First-principles data

crystal & space group & method & V/N [Å^3/atom] \\
\hline
Ca₉Sc₂O₁₂ & Cmcm, orthorhombic & HSE & 13.2 \\